First-principles data

Compound, Case, Functional, Remark, Result
(100)-oriented β-ZrF4 surface, "reaction Zr* + 4 F* + 2 CH3COOH(g) → Zr vacancy + ZrF2(CH3COO)2(g) + 2 HF(g) at a top Zr atom (originally bonded to 6 F), surface unit cell of 1.54 nm²", r²SCAN+rVV10, this method missed its lab check on which materials etch, "overall reaction energy, normalised to the number of atoms removed 3.62 eV"
m-HfO2(001)/a-SiO2 heterostructure, added Al atom (bonded to 5 O at 1.77 to 2.00 Å; 1.0 Å into the monoclinic HfO2 from the interface) at an O vacancy with 2 Al in place of 2 Hf beside it (charge +2; 1.2 Å into the monoclinic HfO2 from the interface) in a stack, PBEsol ΔSCF on HSE06 geometries, atoms' shifts narrowly missed their lab check; one small model of the interface; atoms move off their sites, "core-level Al 2p binding energy (from the valence band maximum of monoclinic HfO2, calibrated to one measured line) 73.73 eV"
interstitial H close to the interface of HfO2 on the In-terminated (001) surface of InAs, "7.1 Å into the InAs from interface 2, the lower cation-terminated (001) face of InAs against HfO2, bonded to 1 As at charge +1, bonded to 1 In at charge -1", TASK, one site in one model; its depth differs with its charge; the same calculation in HSE06 missed its lab check, U_eff = E(q+1) + E(q−1) − 2E(q) at q = 0 -1.15 eV
the reaction CH3CH(CH3)OH* → CH3C(CH3)OH* + H* on Mo(110) precovered with 10.7 O per nm², 1.12 nm² cell, optB88-vdW//rev-vdW-DF2, the same calculation in rev-vdW-DF2 missed its lab check on clean surfaces' barriers; the layer has a lower arrangement that the search missed, "ETS − EIS, with the adsorbed reactant as initial state 1.49 eV; transition-state energy relative to that on the clean surface, both referenced to the gas phase 0.16 eV"